Within WC, H on the N site (H_N) (next to 2 Hf and 4 Zr) in ordered Hf0.5Zr0.5N in P4/mmm, no. 123 (site fraction 1/16) is found to have a density of states N(E) averaged over approximately EF ± 0.4 eV of 0.300 states/eV per atom. Within hybrid DFT (HSE06), a neutral vacancy on the As sublattice (V_As) (site 1 of 4) in ordered Ga0.75Al0.25As in P3m1, no. 156 (simulation box of 32 atoms) is found to have a theoretical maximum gap around the Fermi energy of 0.404 eV and a theoretical HOMO-LUMO gap of 0.000 eV. In the lab, Ga0.75Al0.25As (alloy, F-43m) shows a band gap of 1.81 eV (film, 300 K, direct, reflectivity). Within DFT (PBE), Co3S4 in Fd-3m is found to have a cell length a of 9.288 Å. As measured, it has a = 9.36 Å (spinel). TaBa2LaO6 in C2/m, no. 12 was studied in MACE-MPA-0 (machine-learned potential), where its volume per atom equals 16.6 Å^3/atom. Within DFT (PBE), Fe on the Pt site (Fe_Pt) in Al3Cu2PtIr2 in Cmm2, no. 35 (site fraction 1/4) is found to have an energy of substitution of 0.68 eV. β-GaS in P63/mmc was studied in PBEsol+D3(BJ), where its theoretical Eg equals 1.46 eV. In experiments on it, the band gap is 2.5 eV. Within PET-MAD-S 1.6+D3(BJ) (machine-learned potential), Mg on the Ga site (Mg_Ga) (site 3 of 4) in ordered In0.5Ga0.5Se in Pm, no. 6 (site fraction 1/8) is found to have an energy of substitution of -0.50 eV. Within DFT (PBEsol), a neutral vacancy on the Sn sublattice (V_Sn) in Sn2PbSSe2 in P-3m1, no. 164 (simulation box of 24 atoms) is found to have an average nearest-neighbor outward relaxation at the defect site of 0.140 Å and a largest atomic shift in the host crystal of 0.279 Å. A neutral vacancy on the Si sublattice (V_Si) in beta-trisilicon tetranitride in P63/m, no. 176 (simulation box of 28 atoms) was studied in DFT (PBEsol), where its average nearest-neighbor outward relaxation at the defect site equals 0.109 Å and its largest atomic shift in the host crystal equals 0.163 Å. Within DFT (PBEsol), KSbO3 in R-3 is found to have an E_f of -1.67 eV atom⁻¹. Ti on the In site (Ti_In) in Al2GaInO6 in R3, no. 146 (site fraction 1/4) was studied in DFT (PBE), where its total magnetization of the cell equals 0.926 Bohr magnetons and its maximum site-projected spin moment equals 0.814 Bohr magnetons. Within DFT (PBEsol), half-Heusler BiCoZr(110) (11.0 Å thick layer) (remark: doubtful: it includes the strain energy of another functional's geometry) is found to have a surface energy σ of 1.67 J/m².